DFT results

When In2Te5 (diindium pentatelluride) [C2/m] (+2.25% [010] uniaxial strain, lateral dimensions fixed) is calculated with HSE06+D3(BJ) (remark: without LO-TO splitting), the highest-frequency Γ mode without LO–TO splitting is 209 cm⁻¹. We ran HSE12s on hcp gold ([11-20] axis strained uniaxially by -0.5%) and found that its electronic DOS in a window of about ±0.2 eV centered on the Fermi energy is 0.257 states/eV per atom and its avg. Fermi velocity vF is 14.63 10⁵ m/s. We ran r2SCAN on alpha-N2SZr2 and found that its VRH shear modulus G is 84.81 GPa, its Hill Young's modulus EH is 217.9 GPa, its C11 is 288.3 GPa, its C12 is 139.9 GPa and its C13 is 100.5 GPa. We ran PBEsol on Hf3Pd [P4/mmm] and found that its intrinsic resistivity at 300 K is 35.9 micro-ohm cm. When AlB3PSb3 [R3m] is calculated with HSE06, the volume is 18.6 A^3/atom. We ran HISS on BeMg2Te5Zn2 [R3m] and found that its theoretical direct band gap is 2.983 eV and its hole effective mass (harmonic mean over directions) is 0.347 m_e. When Hf3SSe4Te [P3m1] is calculated with HSE06+D3(BJ), the incompressibility is 41 GPa. We ran r2SCAN on CdO2Zn [P4/mmm] ([001] axis strained uniaxially by +1.2%) and found that its electronic DOS in a window of about ±0.2 eV centered on the Fermi energy is 0.041 states/eV per atom, its total energy per atom referenced to zero strain is 0.716 meV/atom and its longitudinal stress in uniaxial tension (+) or compression (−) is 1.637 GPa. We ran PBEsol on BeSSe5Zn5 [Pm] (pressurized to 1 GPa) and found that its volume is 20.6 A^3/atom. When AlInN4Y2 [I-4] is calculated with PBEsol (remark: without LO-TO splitting), the highest-frequency Γ mode without LO–TO splitting is 617 cm⁻¹. When Hg2Pb2S5Zn [I-4m2] (in the Cd2Hg2ZnS5 lattice) is calculated with PBE0, the theoretical direct band gap is 2.263 eV. When C5N4 [R3c] (pressurized to 2 GPa) is calculated with HSE06+D3 (remark: without LO-TO splitting), the highest-frequency Γ mode without LO–TO splitting is 2462 cm⁻¹. We ran MACE-MPA-0 (machine-learned potential) on PbS2 [Pbcn] (remark: doubtful) and found that its enthalpy of formation is -0.26 eV/atom. We ran HISS on CMoO2Ta2 [Pm] and found that its theoretical band-gap energy is 0.00 eV. When CNNbTi [I-4m2] is calculated with PET-MAD-S 1.6 (machine-learned potential) (remark: without LO-TO splitting), the highest-frequency Γ mode without LO–TO splitting is 577 cm⁻¹. When Mn3HgTe4 [R3m] is calculated with LDA (remark: not the ground state), the magnetic moment is 1.87 μ_B/atom. When HfO8TiZr2 [Pm] (+3% (001) biaxial strain) is calculated with PBEsol (remark: without LO-TO splitting), the highest-frequency Γ mode without LO–TO splitting is 942 cm⁻¹. We ran B3LYP on CuSSe2SnY [Cc] and found that its theoretical direct band gap is 2.739 eV. When zircon-type lutetium orthovanadate [I4_1/amd] (pressurized to 6 GPa) is calculated with r2SCAN+SOC, the theoretical band-gap energy is 3.31 eV. Measurements on LuVO4 (I41/amd) at ambient pressure find a band gap of 3.8 eV (single crystal). When Co2Ge2Si [P-3m1] is calculated with r2SCAN, the volume is 12.8 A^3/atom. When GaMg2Pd2 [Immm] is calculated with PET-OMat-S (machine-learned potential) (remark: without LO-TO splitting), the highest-frequency Γ mode without LO–TO splitting is 273 cm⁻¹. When Br6Li2Ru [R-3] is calculated with TM, the magnetic moment is 0.22 μ_B/atom. When AuPt5 [P4/mmm] (+1.2% (001) biaxial strain) is calculated with SevenNet-0 (machine-learned potential), the volume is 16.1 A^3/atom. When CuTi2V3 [R-3m] is calculated with r2SCAN, the theoretical band-gap energy is 0.00 eV.